OFR2 run on InGaB2As3Sb [P1] (remark: doubtful: it includes the strain energy of another functional's geometry) finished: formation energy referenced to the Cm phases of In2B2As3Sb and Ga2B2As3Sb = 15.66 meV per atom